DFT results

[SCAN+rVV10] Ni₂Si in Pnma: electronic DOS in a window of about ±0.4 eV centered on the Fermi energy = 0.391 states/eV per atom
[SevenNet-0 (machine-learned potential)] Hf₆C₂B in P3̄1m, P3̄1m ordering, 33% unlike pairs: E_rel (reference: P3̄1m ordering, 67% unlike pairs) = 0.552 meV/atom
[r2SCAN meta-GGA] La₂Ni₂In in P4/mbm: electronic DOS in a window of about ±0.2 eV centered on the Fermi energy = 0.662 states/eV per atom
[r²SCANh] NaMg₂InSe₄ in Aem2: calculated band gap = 2.46 eV
[PET-OMat-S (machine-learned potential)] Mg2ZnAl in P4mm: compression modulus = 45 GPa
[evGW@r²SCAN] Li₉BiSb₂ in Immm, biaxial ε_∥ = -0.75%, (001) plane: calculated lowest direct bandgap = 1.394 eV
[WC] MgPtNiIn in F4̄3m: electronic DOS in a window of about ±0.2 eV centered on the Fermi energy = 0.515 states/eV per atom, Fermi velocity averaged over the Fermi surface = 6.649 10⁵ m/s
[AM05] Au6Si in P4/mmm: ΔH_f = 0.00 eV per atom